transition-state theory on RPBE run on single Ru adatom on the Co_0.75Pb_0.25 top layer of Co(0001) (remark: not checked against measurements; the adatom is metastable, as it's lower once it enters or rearranges the surface; the added element's arrangement is assumed) finished: single-path hopping rate in the most favorable direction at 25 °C = 0.00075 s⁻¹, single-path hopping rate in the most favorable direction at 100 °C = 0.98 s⁻¹, single-path hopping rate in the most favorable direction at 250 °C = 3500 s⁻¹, single-path hopping rate in the most favorable direction at 400 °C = 320000 s⁻¹
DFT-r2SCAN run on (2×1)-reconstructed Si(100) surface with one Cl per dimer atom, of which 0.8 per nm² are then replaced with F, recoil ejection of F from the surface, F knocked outward at 0° to the surface normal, starting 0.44 Å below the highest atom, 1 F-Si bond to the substrate, 1.18 nm² supercell at 0 K (remark: Bader's method divides the host's own bonds unreliably) finished: mean Bader charge on the bonded Si neighbors before the kick = 0.83 e
DFT-r2SCAN run on polar orthorhombic (space group No. 29) HfO2 with Al on 6.25% of cation sites, compensating V_O on 1.56% and uncompensated V_O on 1.56% of O sites, stress-free, Hf30Al2O62 SQS supercell, one configuration (remark: not checked against measurements) finished: B_VRH = 196 GPa, G_H = 95 GPa
optB86b-vdW on r²SCAN geometries run on Mo2C (Pbcn, orthorhombic), vacancy-mediated migration of tungsten, replacing molybdenum, paired with a molybdenum vacancy, with a < c < b (remark: not checked against measurements) finished: impurity–vacancy binding energy (positive if attractive) = 0.05 eV
r²SCAN-D4//ωB97X-D3(BJ) run on gas-phase dissociative electron attachment e⁻ + ZnPh → Zn + Ph⁻ (remark: not checked against measurements) finished: thermodynamic threshold energy at 0 K = 0.21 eV
r²SCAN+rVV10 run on W(110) (clean surface), C atom (bonded to 3 H and C) of intact adsorbed acetic acid, surface coverage 0.88 nm⁻² (remark: at best metastable, as a reacted form is lower) finished: smallest bond length d(C–H) = 1.09 Å, maximum C–H bond length = 1.10 Å, carbon–carbon bond length = 1.50 Å, height along the surface normal, measured from the adsorbate-free slab's topmost heavy atom = 3.3 Å
transition-state theory with Eckart tunneling on PBE0-D3(BJ)//ωB97X-D3(BJ) run on the gas-phase ligand exchange B(CH3)3 + Zn(C2H5)2 → B(CH2CH3)(CH3)2 + Zn(C2H5)(CH3) (remark: not checked against measurements) finished: log₁₀[k_∞(100 °C)/(cm³ molec⁻¹ s⁻¹)] = -18.4, log₁₀[k_∞(200 °C)/(cm³ molec⁻¹ s⁻¹)] = -17.9, log₁₀[k_∞(300 °C)/(cm³ molec⁻¹ s⁻¹)] = -17.5, log₁₀[k_∞(400 °C)/(cm³ molec⁻¹ s⁻¹)] = -17.1
HSE06 ΔSCF on r²SCAN geometries run on amorphous Ga-Zn oxide (Ga:Zn = 1:2), O atom (neighbours Ga at 1.81 Å (which has 4 O), Zn at 1.93 Å (4 O), Zn at 1.95 Å (4 O); 3.37 Å from the defect) at an O vacancy holding one H (charge -1; as H on metal; the missing O was bonded to 2 Ga and 1 Zn; nearest metals Zn at 1.6 Å, Ga at 1.8 Å, Zn at 3.0 Å, Ga at 3.2 Å and Zn at 3.3 Å) (remark: not checked against measurements; a learned potential made the glass; metals trap two of the electrons, and in HSE06 such forms are almost never as stable as charge +1; without the cell's charged background, about 0.2 eV higher per unit of positive charge) finished: E_B(O 1s) − ⟨E_B(O 1s, defect-free film)⟩ = 0.19 eV